First-principles data

The (001) surface of open-framework silicon (Si24) (Cmcm) (12.7 Å film, hydrogen-capped) was studied in PBEsol, where its distance between the slab's top and bottom atomic planes, not counting H equals 10.26 angstrom and its d$_{min}$ (non-H atoms only) equals 2.333 angstrom.

Within PBE, the zinc-blende SiGe (110) surface (6.0 Å film, hydrogen-capped) is found to have a distance between the slab's top and bottom atomic planes, not counting H of 3.902 angstrom and a d$_{min}$ (non-H atoms only) of 2.410 angstrom.

Within PBEsol, the diamond-cubic germanium (001) surface (Fd$\bar{3}$m) (8.5 Å film, hydrogen-capped) is found to have a distance between the slab's top and bottom atomic planes, not counting H of 7.007 angstrom and a d$_{min}$ (non-H atoms only) of 2.441 angstrom.

the orthorhombic Ge$_5$Si (010) surface (Imm2) (12.1 Å film, hydrogen-capped) was studied in r2SCAN, where its distance between the slab's top and bottom atomic planes, not counting H equals 9.867 angstrom and its d$_{min}$ (non-H atoms only) equals 2.389 angstrom.

Within PBEsol, the (11-20) surface of SnSi3 (R3m) (8.1 Å film, hydrogen-capped) is found to have a distance between the slab's top and bottom atomic planes, not counting H of 6.316 angstrom and a d$_{min}$ (non-H atoms only) of 2.349 angstrom.

Within r2SCAN, the wurtzite silicon carbide (11$\bar{2}$0) surface (4.6 Å film, hydrogen-capped) is found to have a distance between the slab's top and bottom atomic planes, not counting H of 3.037 angstrom and a d$_{min}$ (non-H atoms only) of 1.865 angstrom.

the trigonal Si$_3$GeSn$_2$ (11$\bar{2}$0) surface (P3m1) (4.2 Å film, hydrogen-capped) was studied in PBE, where its distance between the slab's top and bottom atomic planes, not counting H equals 2.224 angstrom and its d$_{min}$ (non-H atoms only) equals 2.361 angstrom.

Within PBE, the trigonal Ge$_2$Sn (11$\bar{2}$0) surface (P$\bar{3}$m1) (8.6 Å film, hydrogen-capped) is found to have a distance between the slab's top and bottom atomic planes, not counting H of 6.492 angstrom and a d$_{min}$ (non-H atoms only) of 2.479 angstrom.

Within PBEsol, the (100) surface of SiSn (Pmm2) (10.5 Å film, hydrogen-capped) is found to have a distance between the slab's top and bottom atomic planes, not counting H of 8.619 angstrom and a d$_{min}$ (non-H atoms only) of 2.345 angstrom.

The (11-20) surface of GeSi3 (P3m1) (3.9 Å film, hydrogen-capped) was studied in PBEsol, where its distance between the slab's top and bottom atomic planes, not counting H equals 1.927 angstrom and its d$_{min}$ (non-H atoms only) equals 2.338 angstrom.

Within LDA, the hexagonal SnGe (10$\bar{1}$0) surface (P6$_3$mc) (11.1 Å film, hydrogen-capped) is found to have a distance between the slab's top and bottom atomic planes, not counting H of 8.529 angstrom and a d$_{min}$ (non-H atoms only) of 2.598 angstrom.

the trigonal Sn$_3$Ge$_2$Si (11$\bar{2}$0) surface (P3m1) (6.4 Å film, hydrogen-capped) was studied in PBEsol, where its distance between the slab's top and bottom atomic planes, not counting H equals 4.642 angstrom and its d$_{min}$ (non-H atoms only) equals 2.414 angstrom.

the trigonal SnSiGe$_2$ (11$\bar{2}$0) surface (P3m1) (8.2 Å film, hydrogen-capped) was studied in PBEsol, where its distance between the slab's top and bottom atomic planes, not counting H equals 6.428 angstrom and its d$_{min}$ (non-H atoms only) equals 2.405 angstrom.

Within PBEsol, the trigonal SnSi$_5$ (11$\bar{2}$0) surface (P3m1) (7.9 Å film, hydrogen-capped) is found to have a distance between the slab's top and bottom atomic planes, not counting H of 6.357 angstrom and a d$_{min}$ (non-H atoms only) of 2.343 angstrom.

the rhombohedral carbon (10$\bar{1}$1) surface (R$\bar{3}$) (13.4 Å film, hydrogen-capped) was studied in r2SCAN, where its distance between the slab's top and bottom atomic planes, not counting H equals 12.59 angstrom and its d$_{min}$ (non-H atoms only) equals 1.455 angstrom.

The (0001) surface of hexagonal diamond Sn (P63/mmc) (11.4 Å film, hydrogen-capped) was studied in r2SCAN, where its distance between the slab's top and bottom atomic planes, not counting H equals 8.451 angstrom and its d$_{min}$ (non-H atoms only) equals 2.821 angstrom.

the wurtzite germanium carbide (10$\bar{1}$0) surface (5.6 Å film, hydrogen-capped) was studied in PBEsol, where its distance between the slab's top and bottom atomic planes, not counting H equals 3.700 angstrom and its d$_{min}$ (non-H atoms only) equals 1.968 angstrom.

Within PBEsol, the monoclinic GeSi$_2$ (001) surface (C2/m) (10.0 Å film, hydrogen-capped) is found to have a distance between the slab's top and bottom atomic planes, not counting H of 9.692 angstrom and a d$_{min}$ (non-H atoms only) of 2.344 angstrom.

Within PBEsol, the (110) surface of zinc-blende SnC (F-43m) (10.7 Å film, hydrogen-capped) is found to have a distance between the slab's top and bottom atomic planes, not counting H of 8.878 angstrom and a d$_{min}$ (non-H atoms only) of 2.155 angstrom.

the orthorhombic SnSi$_7$ (010) surface (Cmm2) (14.3 Å film, hydrogen-capped) was studied in PBEsol, where its distance between the slab's top and bottom atomic planes, not counting H equals 13.03 angstrom and its d$_{min}$ (non-H atoms only) equals 2.348 angstrom.

The (11-20) surface of Si3Ge2Sn (P3m1) (8.0 Å film, hydrogen-capped) was studied in PBEsol, where its distance between the slab's top and bottom atomic planes, not counting H equals 6.461 angstrom and its d$_{min}$ (non-H atoms only) equals 2.344 angstrom.

Within PBE, the trigonal SnSi$_2$Ge$_3$ (11$\bar{2}$0) surface (P3m1) (4.1 Å film, hydrogen-capped) is found to have a distance between the slab's top and bottom atomic planes, not counting H of 2.218 angstrom and a d$_{min}$ (non-H atoms only) of 2.407 angstrom.

Within PBEsol, the trigonal Sn$_3$Si (11$\bar{2}$0) surface (P3m1) (8.8 Å film, hydrogen-capped) is found to have a distance between the slab's top and bottom atomic planes, not counting H of 6.835 angstrom and a d$_{min}$ (non-H atoms only) of 2.590 angstrom.

Within PBEsol, the (001) surface of Ge2Si3 (C2/m) (10.6 Å film, hydrogen-capped) is found to have a distance between the slab's top and bottom atomic planes, not counting H of 9.858 angstrom and a d$_{min}$ (non-H atoms only) of 2.348 angstrom.

the rhombohedral Si$_2$GeSn (11$\bar{2}$0) surface (R3m) (8.1 Å film, hydrogen-capped) was studied in PBEsol, where its distance between the slab's top and bottom atomic planes, not counting H equals 6.414 angstrom and its d$_{min}$ (non-H atoms only) equals 2.362 angstrom.